First-principles data

GGA-PBEsol run on Hf2V3Fe in R-3m, No. 166, zirconium-for-hafnium substitution (Zr(Hf)), 1 in every 8 substituted finished: substitutional energy = 0.1 eV
r²SCAN run on La6Sn2NO in Fm-3m, Ga substituting for Sn, 1 in 8 finished: unit-cell parameter a = 10.15 Å, average distance from the dopant site to its 12 nearest neighbors = 3.555 Å, atomic volume change ΔΩ/Ω_0 = -0.319 %
OFR2 run on Ba3RuO5 in Immm finished: near-Fermi-level density of states (DOS, window half-width ≈ 0.4 eV) = 0.364 states/eV per atom, spin polarization near the Fermi level = -25.11 %, maximum local spin moment = 0.609 μ_B
r²SCAN run on Ca2Pt3Zn in R-3m, No. 166, neutral platinum vacancy (V(Pt)), 24-atom cell, μ_i = μ_i(pure element) finished: formation energy = 2.6 eV
TASK run on scheelite-type BaWO4 in I41/a, Gd substituting for Ba, 1 in 4 finished: net spin magnetisation per cell = 8 μ_B, maximum local spin moment = 6.785 μ_B
PET-OMat-S (machine-learned potential) run on Ag2Cd3HgAl2S8 in Pm, No. 6 finished: Voigt–Reuss–Hill shear modulus = 15.54 GPa, VRH Young's modulus = 42.19 GPa, highest Γ-point phonon frequency of the simulation cell = 406.6 cm-1, excess enthalpy over a mechanical mixture of Ama2 AgCd2AlS4 and Ama2 AgHg2AlS4 = -1.849 meV per atom, Poisson's ratio (Voigt–Reuss–Hill average) = 0.357, longitudinal sound velocity v_l (polycrystalline) = 3.907 km/s
SOGGA run on Sc8C3O in R-3m, neutral C interstitial, 48-atom cell, from the pure elements (remark: doubtful: it includes the strain energy of another functional's geometry) finished: formation energy = -1.3 eV
AM05 run on MgYGe in I4/mmm, No. 139 (remark: without LO-TO splitting) finished: highest-frequency Γ mode without LO–TO splitting = 317 cm-1
LAK run on wolframite-type GaNbO4 (remark: doubtful) finished: harmonic average of the effective mass of holes over crystal directions = 2.131 mₑ
PET-MAD-S 1.6 (machine-learned potential) run on Nb4Mo8Ir3Rh in Cm, No. 8 finished: mean atomic volume = 16 A^3/atom
GGA-PBEsol run on In4GaAs4Sb in Cm finished: E_f = -0.2 eV atom⁻¹
HSE12s+SOC run on Sr2Ta2O7 in C2/m finished: calculated min. direct gap = 6.597 eV; vs measured: Sr2Ta2O7 (Cmcm): band gap 4.6 eV (powder)
MS1 run on BaSr2Cu in R-3m, No. 166, (11-20) face, film thickness 8.7 Å (remark: doubtful: it includes the strain energy of another functional's geometry) finished: surface energy γ = 0.4 J/m2
PET-OMat-S (machine-learned potential) run on Y3PdCu2 in P4/mmm finished: mean atomic volume = 21 A^3/atom
PET-OMat-S+D3(BJ) (machine-learned potential) run on Ga4Al4Te3SeS4 in P3m1 finished: mean atomic volume = 25 A^3/atom
BEEF-vdW run on ScMnGe in P4/nmm, No. 129, (100) face, film thickness 9.5 Å finished: vacuum work function = 4.1 eV
LDA run on TaW2SnS8 in Cm, No. 8 finished: near-Fermi-level density of states (DOS, window half-width ≈ 0.4 eV) = 0.314 states/eV per atom
LDA run on Ca2Rh3Pt in R-3m finished: near-Fermi-level density of states (DOS, window half-width ≈ 0.4 eV) = 0.890 states/eV per atom
r²SCAN run on RbNiBr3 in P63/mmc, No. 194, (11-20) face, film thickness 7.2 Å (remark: not the ground state) finished: net magnetic moment μ = 0.4 Bohr magnetons per atom
MACE-MPA-0 (machine-learned potential) run on Ta2Mo2C3 in P-1, No. 2, neutral tantalum-on-molybdenum antisite defect (Ta(Mo)), 28-atom cell, μ_i = μ_i(pure element) finished: formation energy = -1.0 eV
r²SCAN run on Cu2CdGeS3Se in Cm, No. 8, silver-for-cadmium substitution (Ag(Cd)), 1 in every 4 substituted finished: substitutional energy = 1.2 eV
DD-r²SCANH run on RbZn4P3 in R-3m, No. 166, silicon-for-phosphorus substitution (Si(P)) (4-fold site), 1 in every 12 substituted finished: calculated E_gap (HOMO-LUMO) = 0.000 eV
HSE run on TaCu, thin (101)-oriented layer, approx. thickness: 10 Å, orientation: {221} (parent cubic basis), substitution: Ni for outermost Cu finished: vacuum work function = 4.5 eV
GGA-PBEsol run on Au8Zn2Sn in C2/m, (100) surface, 14.1 Å film finished: mean NN distance = 2.658 Å, film thickness (nucleus to nucleus) = 12.58 Å, closest atom–atom distance = 2.525 Å